Calculated properties

Nb<sub>7</sub>B<sub>6</sub>C<sub>3</sub> [Cmmm], r2SCAN-relaxed structure, a < c < b; r²SCAN + Boltzmann transport with a constant mean free path (remark: not checked against measurements); transverse orbital magnetoresistance ratio averaged over three axes for field times mean free path of 100 T nm 5.8 %; transverse orbital magnetoresistance ratio averaged over three axes for field times mean free path of 1000 T nm 120 %; orbital LMR at B × MFP = 100 T nm (mean of three axes) 2.7 %; orbital LMR at B × MFP = 1000 T nm (mean of three axes) 29 %
amorphous In-Ga oxide (In:Ga = 1:1), Ga atom (bonded to 4 O at 1.84 to 1.93 Å), defect-free, quenched sample 1; r²SCAN with semicore states (remark: such values missed their lab check; a learned potential made the glass); ⁷¹Ga quadrupolar coupling constant C_Q -21.1 MHz